Computed values

Task: estimate the r²SCAN result for BiSeS in C2/m.
Answer: hole effective mass m_h* harmonically averaged over directions 0.491 m_0

Task: estimate the PBE result for In4GeO8 in C2/m, monoclinic (remark: doubtful).
Answer: hole effective mass m_h* harmonically averaged over directions 4.895 m_0

Task: estimate the GFN1-xTB (tight binding) result for ordered Ge0.5Si2.5N4 in I-4, tetragonal (+1.5% axial strain along [110] at fixed cross-section) (remark: doubtful).
Answer: hole effective mass m_h* harmonically averaged over directions 2.360 m_0

Q: What does PBE give for ScN in P63/mmc (+1.5% biaxial strain in the (0001) plane)?
A: The hole effective mass m_h* harmonically averaged over directions is 0.348 m_0, the strain-induced change in total energy is 5.717 meV/atom and the average of the two in-plane principal stresses (tension taken as positive) is 4.505 GPa.

Q: What does LDA give for GeSi2 in C2/c?
A: The hole effective mass m_h* harmonically averaged over directions is 0.218 m_0.

Q: What does revPBE give for cubic barium titanate in Pm-3m, cubic (uniaxial strain ∥ [001]: +1%) (remark: doubtful)?
A: The hole effective mass m_h* harmonically averaged over directions is 1.120 m_0.

Task: estimate the PBE+D3(BJ) result for antimony selenide in Pnma, orthorhombic ((100) in-plane biaxial strain of +1.5%).
Answer: hole effective mass m_h* harmonically averaged over directions 0.456 m_0, strain-induced change in total energy 2.863 meV/atom and average of the two in-plane principal stresses (tension taken as positive) 1.164 GPa

Q: What does r2SCAN+D3(BJ) give for AlB3N4 in Imm2, orthorhombic (at 4.5 GPa) (remark: doubtful)?
A: The hole effective mass m_h* harmonically averaged over directions is 1.130 m_0.

Q: What does PBE give for HAlO2 in Pa-3, cubic (+2.4% axial strain along [001] at fixed cross-section)?
A: The hole effective mass m_h* harmonically averaged over directions is 1.088 m_0.

Task: estimate the r²SCAN result for InScO3 in C2/m, monoclinic (in the unit cell of InGaO3).
Answer: hole effective mass m_h* harmonically averaged over directions 2.212 m_0

Q: What does LDA give for ordered Mg0.4Zn0.6O in I-4m2, tetragonal?
A: The hole effective mass m_h* harmonically averaged over directions is 0.817 m_0.

Task: estimate the LAK result for MoCrO6 in Amm2, orthorhombic ((001) in-plane biaxial strain of +1.5%).
Answer: hole effective mass m_h* harmonically averaged over directions 1.542 m_0

Task: estimate the PBEsol result for ordered Sc0.5In0.5N in C2/m, monoclinic ((001) in-plane biaxial strain of +1.6%).
Answer: hole effective mass m_h* harmonically averaged over directions 0.544 m_0, strain-induced change in total energy 7.246 meV/atom and average of the two in-plane principal stresses (tension taken as positive) 6.143 GPa

Task: estimate the PBE result for GeSc4Te7 in P-3m1, trigonal ((0001) in-plane biaxial strain of +0.8%).
Answer: hole effective mass m_h* harmonically averaged over directions 0.433 m_0

Q: What does MS2 give for TaVO5 in P2/m, monoclinic (remark: doubtful)?
A: The hole effective mass m_h* harmonically averaged over directions is 1.772 m_0.

Task: estimate the PBE result for hafnium silicate in I4_1/amd, tetragonal (uniaxial strain ∥ [100]: +2.4%).
Answer: hole effective mass m_h* harmonically averaged over directions 2.368 m_0, strain-induced change in total energy 6.445 meV/atom and axial stress under uniaxial loading (tensile positive) 7.529 GPa